Formula, Symmetry, Method, Result
MnGeF₄, C2/c, r2SCAN+U shifted to the HSE06 gap, refractive index at 589 nm (along b) 1.70; refractive index at 589 nm (at 19° from c) 1.71; refractive index at 589 nm (at 59° from a) 1.73
GaAl₁₁ intermetallic, P6/mmm, DFT-r2SCAN, width of hyperbolic range 0.00 eV; mean interband ε2 from 800 to 2500 nm 124
CsZnBP₂O₈, P1̄, DFT-r2SCAN, elastic constant (C45) -1.6 GPa; elastic constant (C46) 2.1 GPa; elastic constant (C56) -14.9 GPa
rhombohedral Gd₆UO₁₂, -, DFT-r2SCAN, "electrons per atom (filled shells, U 5f) 2.4; band centre from the valence band top (filled shells, U 5f) -2.08 eV; electrons per atom (filled shells, O 2p) 4.8; band centre from the valence band top (filled shells, O 2p) -1.90 eV"